The point defect $\mathrm{Al_{Sn}}$ in tin germanide SnGe (space group No. 216) (1 out of 16) was studied in optB88-vdW (remark: doubtful), where its density of states within about 0.4 eV of the Fermi level equals 0.119 states/eV per atom.

pyrite-type platinum diantimonide was studied in LAK, where its density of states within about 0.4 eV of the Fermi level equals 0.114 states/eV per atom.

The point defect $\mathrm{P_{S}}$ (next to 1 Ni) in nickel cadmium sulfide Ni$_{3}$Cd$_{3}$S$_{4}$ (space group No. 6) (25% P doping) was studied in GGA-PBEsol, where its density of states within about 0.4 eV of the Fermi level equals 0.491 states/eV per atom.

Within GGA-PBEsol, the point defect $\mathrm{Ta_{Hf}}$ in hcp hafnium (space group No. 194) (1 out of 36) is found to have a density of states within about 0.4 eV of the Fermi level of 0.928 states/eV per atom.

Within r²SCAN, Heusler LiPd2Ge (space group Fm-3m) is found to have a density of states within about 0.4 eV of the Fermi level of 0.440 states/eV per atom.

Within GGA-PBEsol, the point defect $\mathrm{O_{N}}$ (site 1 of 2) in Hf$_{4}$CN$_{3}$ (space group No. 166) (1 out of 12) is found to have a density of states within about 0.4 eV of the Fermi level of 0.253 states/eV per atom.

Within GGA-PBE, Zn substituting for Li (site 2 of 2) in Li4CuFeCl8 (space group C2/m) (1 in 8) is found to have a density of states within about 0.4 eV of the Fermi level of 0.259 states/eV per atom, a spin polarisation near the Fermi level of -80.23 %, a net spin moment of the cell of 9 μB and a largest spin moment on one atom of 3.685 μB.

The point defect $\mathrm{In_{Al}}$ (site 3 of 5) in Ni-Cu-Al compound NiCuAl$_{5}$ (space group No. 160) (1 out of 20) was studied in GGA-PBE, where its density of states within about 0.4 eV of the Fermi level equals 0.390 states/eV per atom.

Al substituting for Si (site 2 of 6) in SnGeSi3 (space group R3m) (1 in 18) was studied in GGA-PBEsol (remark: doubtful: it relaxed to a cell whose proportions differ from the given one's by over 8%), where its density of states within about 0.4 eV of the Fermi level equals 0.104 states/eV per atom.

A neutral Pd vacancy (site 1 of 2) in dhcp Pd (space group P63/mmc) (36-atom cell) was studied in GGA-PBEsol (remark: doubtful), where its density of states within about 0.4 eV of the Fermi level equals 1.612 states/eV per atom.

Within GGA-PBEsol, the point defect $\mathrm{W_{Mo}}$ (7-fold site) in titanium molybdenum phosphide TiMoP (space group No. 31) (25% W doping) is found to have a density of states within about 0.4 eV of the Fermi level of 0.567 states/eV per atom.

Mg$_{3}$ZnSe$_{2}$S$_{2}$ (space group No. 123) was studied in PW91 (remark: doubtful), where its density of states within about 0.4 eV of the Fermi level equals 0.043 states/eV per atom.

The point defect $\mathrm{S_{N}}$ in Hf$_{3}$ZrC$_{2}$N$_{2}$ (space group No. 139) (1 out of 8) was studied in r²SCAN, where its density of states within about 0.4 eV of the Fermi level equals 0.213 states/eV per atom.

Within GGA-PBE, the point defect $\mathrm{Ta_{Ti}}$ (next to 4 Mo and 4 Ru) in Ti-Mo-Ru-Co compound Ti$_{3}$MoRuCo (space group No. 99) (biaxial ε$_{∥}$ = +0.5% on (001), 16.7% Ta) is found to have a density of states within about 0.4 eV of the Fermi level of 0.747 states/eV per atom, a spin polarisation near the Fermi level of 0.86 %, a net spin moment of the cell of 0.480 μB and a largest spin moment on one atom of 0.449 μB.

Within GGA-PBEsol, the neutral point defect $\mathrm{v_{Cu}}$ in Y-In-Cu compound Y$_{2}$InCu (space group No. 123) (periodic cell with 32 atoms) is found to have a density of states within about 0.4 eV of the Fermi level of 0.884 states/eV per atom.

Within GGA-PBE, the neutral point defect $\mathrm{N_{i}}$ in titanium germanide Ti$_{5}$Ge$_{3}$ (space group No. 193) (periodic cell with 32 atoms) is found to have a density of states within about 0.4 eV of the Fermi level of 0.688 states/eV per atom.

Within PW91, S substituting for P in Mg2SnPCl3 (space group P4/mmm) (1 in 4) is found to have a density of states within about 0.4 eV of the Fermi level of 0.134 states/eV per atom.

Within LAK, the Y-Zn compound Y$_{2}$Zn$_{17}$ (space group No. 166) is found to have a density of states within about 0.4 eV of the Fermi level of 0.215 states/eV per atom.

The neutral point defect $\mathrm{Ga_{In}}$ (site 3 of 3) in Ir-In-Ga compound Ir$_{4}$In$_{5}$Ga$_{3}$ (space group No. 215) (periodic cell with 48 atoms) was studied in r²SCAN, where its density of states within about 0.4 eV of the Fermi level equals 0.456 states/eV per atom.

alpha-silver(II) fluoride (space group No. 61) was studied in rev-vdW-DF2, where its density of states within about 0.4 eV of the Fermi level equals 0.558 states/eV per atom.

Within r2SCAN+rVV10, Pt$_{2}$SSe$_{3}$ (space group No. 156) is found to have a density of states within about 0.4 eV of the Fermi level of 0.188 states/eV per atom.

Within WC, Sb substituting for S (next to 3 Nb) in NbMoS4 (space group P-6m2) (25% Sb) is found to have a density of states within about 0.4 eV of the Fermi level of 0.259 states/eV per atom.

Within PBE+D3(BJ), the neutral point defect $\mathrm{v_{S}}$ (next to 3 Ta) in TaMoS$_{2}$Se$_{2}$ (space group No. 156) (periodic cell with 24 atoms) (remark: doubtful) is found to have a density of states within about 0.4 eV of the Fermi level of 0.330 states/eV per atom.

The point defect $\mathrm{Pt_{Cu}}$ (8-fold site) in Co-Cu-Al compound CoCu$_{3}$Al$_{2}$ (space group No. 166) (16.7% Pt doping) was studied in GGA-PBEsol, where its density of states within about 0.4 eV of the Fermi level equals 0.733 states/eV per atom, its spin polarisation near the Fermi level equals -23.76 % and its largest spin moment on one atom equals 0.581 μB.